First-principles data

EAM (force field) predicts that Ag8Cu7Al (P3m1) (+1.5% uniaxial strain along [11-20]) has a strain energy of 0.887 meV/atom and a tension-positive uniaxial stress of 1.207 GPa.
SevenNet-l3i5+D3(BJ) (machine-learned potential) gives MgZnO2 (P3m1) (P3m1 order with 50% unlike pairs) a volume of 12.0 Å^3/atom.